[r2SCAN] Li2IrPdN (P4/mmm): interband contribution to ε_2 at 0.5 eV = 12, interband contribution to ε_2 at 0.75 eV = 14, interband contribution to ε_2 at 1 eV = 15, interband contribution to ε_2 at 1.25 eV = 16, interband contribution to ε_2 at 1.5 eV = 17, interband contribution to ε_2 at 2 eV = 22
[r2SCAN] YPt7Sn2P2 (I4/mmm): interband contribution to ε_2 at 0.5 eV = 60, interband contribution to ε_2 at 0.75 eV = 52, interband contribution to ε_2 at 1 eV = 39, interband contribution to ε_2 at 1.25 eV = 29, interband contribution to ε_2 at 1.5 eV = 20, interband contribution to ε_2 at 2 eV = 26
[r2SCAN] Sn2InMg2 (P4/mbm, No. 127): interband contribution to ε_2 at 0.5 eV = 93, interband contribution to ε_2 at 0.75 eV = 42, interband contribution to ε_2 at 1 eV = 21, interband contribution to ε_2 at 1.25 eV = 20, interband contribution to ε_2 at 1.5 eV = 27, interband contribution to ε_2 at 2 eV = 39
[r2SCAN] InAuPd4 (C2/m, No. 12): interband contribution to ε_2 at 0.5 eV = 33, interband contribution to ε_2 at 0.75 eV = 28, interband contribution to ε_2 at 1 eV = 27, interband contribution to ε_2 at 1.25 eV = 23, interband contribution to ε_2 at 1.5 eV = 19, interband contribution to ε_2 at 2 eV = 15
[r2SCAN] CuIr6Rh5 (Immm, No. 71): interband contribution to ε_2 at 3 eV = 16, interband contribution to ε_2 at 5 eV = 4.5
[r2SCAN] Ga4RhNi2Ca (R-3m, No. 166): interband contribution to ε_2 at 0.5 eV = 41, interband contribution to ε_2 at 0.75 eV = 42, interband contribution to ε_2 at 1 eV = 20, interband contribution to ε_2 at 1.25 eV = 25, interband contribution to ε_2 at 1.5 eV = 24, interband contribution to ε_2 at 2 eV = 13
[r2SCAN] La2Mg2Co (P4/mmm): interband contribution to ε_2 at 0.5 eV = 89, interband contribution to ε_2 at 0.75 eV = 50, interband contribution to ε_2 at 1 eV = 35, interband contribution to ε_2 at 1.25 eV = 29, interband contribution to ε_2 at 1.5 eV = 23, interband contribution to ε_2 at 2 eV = 11
[r2SCAN+rVV10] AuLa2Sb (Cmcm, No. 63): interband contribution to ε_2 at 3 eV = 9.5, interband contribution to ε_2 at 5 eV = 8.2